Computed values

formula	space group	system	functional	remark	result
amorphous mixed oxide of indium, gallium and zinc in the atomic proportions 1:2:1	-	Ga atom (bonded to 5 O at 1.89 to 2.12 Å), no defects, quench #1	LAK on r2SCAN geometries	such values missed their lab check; a learned potential made the glass	quadrupole interaction constant C_Q of the ⁷¹Ga nucleus -18.2 MHz
a-InGaO (In:Ga = 1:1)	-	In atom (neighbours O at 2.11, 2.12, 2.14, 2.15 and 2.28 Å; nearest metal Ga at 3.15 Å; 4.41 Å from the defect) at an O vacancy (charge +1; the missing O was bonded to 1 In and 2 Ga; nearest metals Ga at 1.9 Å, Ga at 2.0 Å, In at 2.5 Å, In at 2.9 Å and Ga at 3.2 Å)	LAK on r2SCAN geometries	a learned potential made the glass; it may ionize in a larger cell; this form is never the stable one in HSE06	s-channel spin population in the atom's projector augmented-wave sphere 0.004 electrons; l = 1 projected spin population in the atom's PAW augmentation sphere 0.002 electrons; d-orbital spin population in the atom's PAW sphere 0.001 electrons
Si_3≡C• defect near the interface of SiO2 on the polar faces of 4H-SiC	-	0.8 Å into the 4H-SiC from interface 2, the C face, (000-1), of 4H-SiC against SiO2, total charge 0, reaction: C-H → bare C + H in a nearby bond	HISS	one path at one site in one model; the same calculation in HSE06 missed its lab check	E_TS − E_IS 3.85 eV; reverse activation energy 0.43 eV; reaction energy 3.42 eV
Pca2_1 ZrO2:(Al,Gd) with 6.25% Al and 6.25% Gd on the cation sublattice and 3.12% charge-compensating V_O on the O sublattice	-	at zero stress, single quasirandom Zr28Al2Gd2O62 supercell without domain walls, tensor axes: 1 long axis, 3 along P (P = 0 in fluorite)	r2SCAN+rVV10	not checked against measurements; a more distorted form of the stress-free polar phase is lower	stiffness coefficient C11 300 GPa; stiffness coefficient C22 359 GPa; stiffness coefficient C33 337 GPa; stiffness coefficient C23 121 GPa; stiffness coefficient C13 100 GPa; stiffness coefficient C12 131 GPa
the aqueous equilibrium [MoO2Cl2(OH)(H2O)]⁻ ⇌ [MoO3Cl2(H2O)]²⁻ + H⁺	-	-	ωB97M-V/SMD//B3LYP-D4 with 12 explicit outer waters plus a DLPNO-CCSD(T) correction found without them	the same calculation in ωB97M-V/SMD missed its lab check; the method's mean absolute error on like measurements is 1.9 log units	ionisation constant pKa at 25 °C 1.4
amorphous InGaZnO4 of low density (5.53 g/cm³)	-	O atom (bonded to 1 In and 2 Ga at 1.85 to 2.28 Å), defect-free, quenched sample 4	LAK on r2SCAN geometries	such values missed their lab check; a learned potential made the glass	¹⁷O quadrupolar coupling constant C_Q 5.28 MHz
gas-phase bond fission of GeH3F yielding GeH3 + F	-	-	ωB97M-V//ωB97X-D3(BJ)	not checked against measurements	bond dissociation energy (BDE) at 0 K 5.32 eV
V_O near the GeO2/Ge(001) interface	-	0.1 Å deep in the a-GeO2 layer measured from interface 2, bonded to 2 Ge	hybrid DFT (HSE06)	one site in one model	net magnetic moment (spin only) in charge state -1 1 μ_B; shortest Ge-Ge distance across the vacancy in charge state -1 3.59 Å; Hirshfeld spin moment of the Ge atom carrying the most spin, charge state -1 0.51 μ_B
monoclinic zirconium dioxide	-	Zr-site Re, total magnetic moment 3 μB for q = 0 and 2 μB for q = -1	hybrid DFT (HSE06)	-	acceptor level (-/0) above E_v 4.64 eV; acceptor level (-/0) below E_c 0.65 eV
MgCu4In	F-43m, #216	-	RPBE	not checked against measurements	ballistic conductance per unit area across the (001) plane 0.839 ×10¹⁵ S/m²; ballistic conductance per unit area across the (110) plane 0.881 ×10¹⁵ S/m²; ballistic conductance per unit area across the (111) plane 0.849 ×10¹⁵ S/m²; average Sharvin conductance per unit area over all plane orientations 0.863 ×10¹⁵ S/m²
CuAl	C2/m, #12	Al-site Ru, Al 4i site having Cu as its 1NN at 2.50 Å, cell setting with β = 125°	RPBE + defect scattering theory	not checked against measurements	orientationally averaged specific residual resistivity (dilute limit) 28.6 μΩ cm per at.%
o-hafnia	Pca2_1, #29	O-site vacancy complexed with an interstitial H atom, defect charge +1, O site with CN = 3, C1 point symmetry	DFT (r2SCAN)	the H fills the vacancy	minimum H-Hf bond distance at the defect site 2.100 Å; total spin moment m_spin 0 μ_B
a-GaZnO (Ga:Zn = 5:1)	-	O atom (bonded to 3 Ga; 2.66 Å from the defect) at an O vacancy holding two H (charge 0; as two H on metals; the missing O was bonded to 3 Ga; nearest metals Ga at 1.6 Å, Ga at 2.0 Å, Ga at 2.1 Å, Ga at 3.5 Å and Ga at 3.5 Å)	LAK on r2SCAN geometries	such values missed their lab check; a learned potential made the glass	¹⁷O quadrupolar coupling constant C_Q 3.82 MHz
one O2 molecule on free-standing graphene with a six-atom hole (one ring) whose 6 rim atoms are replaced by O	-	in its physisorption well on the way out	r2SCAN+rVV10	-	COM distance from the sheet midplane 1.96 Å; lateral distance of the center of mass from the defect center 0.45 Å; acute angle between the molecule's axis and the sheet's normal 55 degrees; sum of the net atomic Bader charges in the molecule -0.01 e; shortest distance from the molecule's O to the sheet's O 3.09 Å; O-O bond length in the molecule 1.224 Å
gas-phase ion-pair formation e⁻ + ZrCl2(OEt) → ZrCl(OEt)⁺ + Cl⁻ + e⁻	-	-	r2SCAN-D4//ωB97X-D3(BJ)	not checked against measurements	thermochemical threshold at 0 K 8.14 eV
gaseous TaCl2(OH)	-	name: dichloro(hydroxo)tantalum	ωB97X-D3(BJ)	a ground state's spin is unsure	distance between the central Ta atom and a coordinating Cl atom 2.272 Å; Ta–O separation 1.838 Å; angle subtended at Ta by two Cl atoms 120 degrees; θ_Cl-Ta-O 120 degrees
silanol-terminated SiO2 (α-cristobalite, (101) face) with 4.9 single ≡Si–OH sites per nm²	-	surface O atom (bonded to Si, and to Si of the adsorbate; 0.4 Å below the adsorbate-free surface's top heavy atom) beside the adsorbed product of the step O-SiMe3* + SiCl4 → O-SiCl3* + SiMe3Cl (earlier: SiMe3(NMe2) binds at O-H and loses NMe2 as HNMe2), θ = 0.61 nm⁻²	PBEsol ΔSCF on r2SCAN+rVV10 geometries	its lab check passed, but had no case like this; the product may have lower forms	O 1s core-electron binding energy (CEBE) from the adsorbate-free substrate's vacuum level on a scale anchored to one measured line 538.39 eV; O 1s core-level shift with respect to the substrate line 0.45 eV
vacancy on the W sublattice paired with a neighbouring H adatom in free-standing monolayer 2H-WS2	-	-	dielectric-dependent range-separated hybrid r2SCAN	such values missed their lab check	double acceptor level (2-/-) above E_v 2.66 eV; double acceptor level (2-/-) below E_c 0.27 eV; (-1/-2) charge transition level relative to the vacuum level -3.77 eV
oxidation by aqueous peracetic acid (PAA) of the Si-H bond in silicon modeled as a Si(SiH3)2(OH)-H cluster	-	3 extra explicit H2O, [etchant] = 1 M, one-step oxidation, not the lowest path found	ωB97M-V/C-PCM//B3LYP-D4	this method missed its lab check; probably too high, as this functional overestimates saddles with a long O-O bond	Gibbs energy of activation at 25 °C taken as the largest increase from the reactants or any preceding minimum 129.3 kJ/mol
a-InGaO (In:Ga = 1:5)	-	O atom (bonded to 1 In and 3 Ga; 2.59 Å from the defect) at interstitial H (charge -1; as H on metal; nearest metals Ga at 1.7 Å, In at 2.0 Å, Ga at 3.1 Å, Ga at 3.2 Å and Ga at 3.2 Å)	DFT (r2SCAN)	such values missed their lab check; a learned potential made the glass; usually not the lowest form at this charge; includes a lasting rearrangement of the glass; the sign means little, as η is near 1	¹⁷O quadrupolar coupling constant C_Q 1.63 MHz; η (EFG) 0.97
the gas-phase dissociative electron attachment e⁻ + LiCp → Li + Cp⁻	-	-	ωB97M-V//ωB97X-D3(BJ)	not checked against measurements	thermochemical threshold at 0 K 1.92 eV
amorphous mixed oxide of indium, gallium and zinc in the atomic proportions 3:1:2	-	O atom (bonded to 3 In and 1 Ga; 3.06 Å from the defect) at an O vacancy holding one H (charge -1; as H on metal; the missing O was bonded to 2 In, 1 Ga and 1 Zn; nearest metals Zn at 1.9 Å, Ga at 2.0 Å, In at 2.1 Å, In at 2.4 Å and Ga at 3.4 Å)	DFT (r2SCAN)	not checked against measurements; a learned potential made the glass; it may ionize in a larger cell; metals trap two of the electrons, and in HSE06 such forms are almost never as stable as charge +1; without the cell's charged background, about 0.2 eV higher per unit of positive charge; with the core hole its sign may differ	initial-state chemical shift of the O 1s binding energy from its mean in the defect-free film -0.02 eV; change in the atom's initial-state O 1s binding energy on introducing the defect 0.18 eV
isolated neutral Kr–Ag diatomic system	-	head-on approach along the lowest potential curve found, at the stated c.m. energy	scalar-relativistic r2SCAN	not checked against measurements	turning-point distance for a collision energy of 1000 eV 0.664 Å; turning-point distance for a collision energy of 3000 eV 0.4707 Å
TiN(001)/a-Al2O3/TiN(001) stack	-	interface ID: 1	DFT (r2SCAN)	one small model of the interface; the same calculation in HSE06 failed its lab check on electron barriers	barrier for holes between the metal Fermi level and the oxide valence band edge 4.07 eV